{"formula": "aqueous cleavage of the Si-H bond of Si(OH)-H on an edge of a ten-atom cage cut from silicon and capped with H, as on a (100) face (a cluster model of silicon) by water", "case": "associative mechanism, in pure water, 3 extra water molecules treated explicitly", "xc": "ωB97M-V/SMD//B3LYP-D4", "remark": "this method missed its lab check; in ωB97M-V/SMD it lies below a neighboring minimum, so is no barrier from that side", "Gibbs energy of the first transition state relative to the separated reactants (Si-O forms and 2 H transfers, 25 °C) [kJ/mol]": 85.2}